Calculated properties

compound & space group & system & observed & method & remark & result \\
\hline
TiAs(001) & P2_13 & 12.5 Å thick film & - & r2SCAN+SOC & doubtful: it includes the strain energy of another functional's geometry & surface energy 1.1 J/m² \\
Zn3Cd3S2SeTe3 & Cm & - & - & HSE06 & - & computed band gap 1.5 eV \\
Ga4AsSb3 & Cm & - & GaAs0.25Sb0.75 (alloy, F-43m): band gap = 0.68 eV (polycrystal, 300 K, optical) & evGW0@r2SCAN & - & computed widest gap near the Fermi level 0.705 eV; computed gap between filled and empty levels 0.705 eV \\
A15 Cr3Si & - & Fe_Si, 1 of 8 replaced & - & r2SCAN & - & lattice constant a 4.484 Å; mean distance from the doped site to its 12 nearest neighbours 2.509 Å; change in volume per atom 0.271 % \\
Pb7S5Se2 & P-1 & neutral V_Pb (site 2 of 4), 28-atom host supercell, chemical potentials taken from the elemental phases & - & PBEsol & doubtful & defect formation energy 2.1 eV \\
NiNb2S6 & C2/m & - & - & HSE06 & doubtful: it includes the strain energy of another functional's geometry & energy of formation -1.0 eV per atom \\
CoPtNi2Si2 & P4mm & - & - & PBEsol & - & volume 12 Å³ per atom \\
OsOCl2 & Immm & isolated sheet, 3L & - & r2SCAN+D3(BJ) & - & cleavage energy 0.3 J/m² \\
PdNb2S2Se4 & C2/m & isolated sheet, 2L & - & r2SCAN+rVV10 & - & cleavage energy 0.4 J/m² \\
NbNi3(0001) & P6_3/mmc & 4.3 Å thick film & - & HSE03 & doubtful: it includes the strain energy of another functional's geometry & surface energy 2.1 J/m² \\
RbKFe2Se4 & C2 & - & - & HLE17 & - & computed widest gap near the Fermi level 1.053 eV; computed gap between filled and empty levels 1.053 eV \\
Nb2Co3Ag & Ama2 & - & - & r2SCAN & - & density of states within about 0.4 eV of the Fermi level 1.160 states/eV per atom \\
Nb2Mo2C3 & C2/m & Sc_Nb, 1 of 8 replaced & - & HSE06 & - & density of states within about 0.4 eV of the Fermi level 0.293 states/eV per atom \\
Li3SbNi2O6(010) & C2/m & 4.5 Å thick film & - & r2SCAN+rVV10 & - & surface energy 1.7 J/m² \\
Ba2MgAg2 & P4/mbm & Ca_Mg, 1 of 6 replaced & - & r2SCAN & - & density of states within about 0.4 eV of the Fermi level 0.689 states/eV per atom \\
CuIrGeS4 & Imma & neutral H_i, calculated in a cell of 28 atoms & - & r2SCAN & - & largest shift of a host atom 0.207 Å \\
Hf2GeAs3 & P-4m2 & neutral Ge-on-As antisite (8-fold site), 24-atom cell & - & r2SCAN & - & density of states within about 0.4 eV of the Fermi level 0.292 states/eV per atom \\
LaBi3In4O12 & Pm & - & - & r2SCAN0 & doubtful: it includes the strain energy of another functional's geometry & energy of mixing from BiInO3 and LaInO3 in the Pnma structure 3.169 meV/atom \\
La7Ir3 & P6_3mc & neutral V_La (site 3 of 3), La-rich limit, 40-atom supercell & - & PBEsol & - & defect formation energy 2.0 eV \\
RuIr2Co2 & R-3m & - & - & SevenNet-0 (machine-learned potential) & - & volume 13 Å³ per atom \\
LaY3PtCu3 & Pmm2 & - & - & r2SCAN & - & energy of formation -0.5 eV per atom \\
Sr2Bi2O2Te3 & C2/m & - & - & LAK & - & computed band gap 1.1 eV \\
Sc3O & P6322 & (11-20) surface, 13.9 Å film & - & SevenNet-0 (machine-learned potential) & - & surface energy 0.8 J/m² \\
TiRuAl2 & F-43m & neutral Ti_Ru, calculated in a cell of 32 atoms & - & PBEsol & doubtful: the moment doesn't fit the electron count, so bands are partly filled on this k-mesh & net spin moment of the cell 3.407 μB; largest spin moment on one atom 1.151 μB \\
Co3Ag2Cu3 & P3m1 & - & - & MS-B86bl & doubtful: it includes the strain energy of another functional's geometry & energy of formation 0.2 eV per atom \\
InGa4N5 & Imm2 & P_N (next to 2 Ga and 2 In), 1 of 15 replaced & - & vdW-DF-cx & doubtful: it includes the strain energy of another functional's geometry & substitution energy 2.2 eV \\
Cs2PbF6 & P-3m1 & - & - & HSE06 & - & energy of formation -2.5 eV per atom \\
InGa7Se4S4 & Pm & neutral V_Se (site 2 of 4), 32-atom host supercell, chemical potentials taken from the elemental phases & - & PET-OMat-S (machine-learned potential) & doubtful: it includes the strain energy of another functional's geometry & defect formation energy 2.4 eV \\
Ag2Cu2O3 & Fddd & N_O (next to 4 Cu), 1 of 12 replaced & - & r2SCAN & doubtful & substitution energy 3.0 eV \\
NaCuZrTe3 & Pnma & (001) surface, 16.3 Å film & - & PET-MAD-S 1.6 (machine-learned potential) & - & surface energy 0.3 J/m² \\
MgZn5Te6 & P3m1 & Au_Zn (site 2 of 5), 1 of 15 replaced & - & PBEsol+D3(BJ) & doubtful & net spin moment of the cell 0.000 μB; largest spin moment on one atom 0.000 μB \\
MnGaGe & P4/nmm & Hf_Mn, 1 of 8 replaced & - & r2SCAN & - & density of states within about 0.4 eV of the Fermi level 0.450 states/eV per atom; spin polarisation near the Fermi level -13.10 %; net spin moment of the cell 20.71 μB; largest spin moment on one atom 3.332 μB \\